We ran LDA on Ti-site-substituted CaTiO3 in the perovskite structure (5 Hf per 8 f.u.) (single quasi-random supercell, zero stress) (remark: not checked against measurements) and found that its energy relative to 0.375 perovskite CaTiO3 + 0.625 perovskite CaHfO3 is 66.1 meV per formula unit.